First-principles data

Task: estimate the r2SCAN+rVV10 result for (Ga, Cl) co-doped rutile TiO2 with 1 Ga replacing Ti and 1 Cl replacing O in 16 formula units (most stable ordering identified (Cm), optimized at zero stress) (remark: not checked against measurements; the rutile cell can't hold a distortion that may lower it).
Answer: average bond length d_av of Ti 1.944 Å, smallest nearest-neighbor distance around Ti 1.768 Å, Ti effective coordination number 5.5, maximum Ti displacement from the ideal position 0.42 Å, average bond length d_av of Ga 1.965 Å and smallest nearest-neighbor distance around Ga 1.931 Å

Q: What does r2SCAN+rVV10 give for anatase TiO2 with 1 In for Ti and 1 Ta for Ti in 16 formula units (lowest arrangement found, stress-free, space group Pm) (remark: not checked against measurements)?
A: The average bond length d_av of Ti is 1.949 Å, the smallest nearest-neighbor distance around Ti is 1.861 Å, the Ti effective coordination number is 5.9, the maximum Ti displacement from the ideal position is 0.13 Å, the average bond length d_av of In is 2.089 Å and the smallest nearest-neighbor distance around In is 2.045 Å.

Task: estimate the r2SCAN+rVV10 result for monoclinic ZrO2 (P21/c) alloyed with Si and Ti at 6.25% and 6.25% of the metal sites, respectively (fully relaxed, single Zr28Si2Ti2O64 SQS) (remark: the monoclinic phase is strongly distorted).
Answer: average first-shell bond length of Ti 1.949 Å